| Formula | Space group | Case | Method | Remark | Formation energy [eV per atom] |
|---|---|---|---|---|---|
| Se3SiY4 | I4/mmm | - | SG4 | doubtful: it includes the strain energy of another functional's geometry | -1.66 |
| HfMoSe8Sn2 | C2/m | nanosheet, 1 ML | rVV10 | not the ground state | -0.40 |
| AgSnY | P63mc | - | r2SCAN | - | -0.68 |
| InMgNi | Pnma | - | SevenNet-l3i5 (machine-learned potential) | - | -0.20 |
| CoGaNbRh | I-4m2 | - | r2SCAN | - | -0.43 |
| Co4Al3Ga5 | P-43m | - | BEEF-vdW | - | -0.18 |
| Ta4AuSiC2 | P-6m2 | - | HSE06 | doubtful: it includes the strain energy of another functional's geometry | -0.58 |
| FeZr3 | P4/mmm | - | PET-OMat-S (machine-learned potential) | - | -0.07 |
| As2CsRu2 | I4/mmm | - | PBEsol | - | -0.37 |
| Ba2Rh | P-3m1 | - | BEEF-vdW | doubtful: it includes the strain energy of another functional's geometry | -0.22 |
| Ca2GaGeAs | P21/m | - | HSE06 | doubtful: it includes the strain energy of another functional's geometry | -0.75 |
| ordered In0.5Ga0.5Sb | I-42d | - | MS-PBEl | doubtful: it includes the strain energy of another functional's geometry | -0.12 |
| MnPt2Zr | I-4m2 | - | r2SCAN | doubtful: it includes the strain energy of another functional's geometry | -0.92 |
| As3Fe4Nb2PZr2 | Pm | - | MS0 | doubtful: it includes the strain energy of another functional's geometry | -0.68 |
| PtScTi | P-62m | - | r2SCAN | - | -0.95 |
| HfMoPdTi | P4mm | - | r2SCAN+rVV10 | doubtful: it includes the strain energy of another functional's geometry | -0.44 |
| Ga2O7Ti2 | P21/c | - | MACE-MPA-0 (machine-learned potential) | - | -2.60 |
| AsIn7N3P3 | Cm | - | HSE06 | - | -0.04 |
| MoSe4Ta | Pm | nanosheet, 1 ML | optPBE-vdW | doubtful: it includes the strain energy of another functional's geometry | -0.63 |
| F2O3Sr2Ti | P4/nmm | - | SevenNet-l3i5 (machine-learned potential) | - | -3.40 |
| LaRh4Ge2 | P42/mnm | - | PET-OMAD-S (machine-learned potential) | - | -0.71 |
| Fe2GeHf | Fm-3m | - | PBEsol | - | -0.43 |
| CuHg2AlSe4 | Pmn21 | - | optB88-vdW | doubtful: it includes the strain energy of another functional's geometry | -0.46 |
| AlHg2KS4 | I222 | - | HSE06 | - | -0.83 |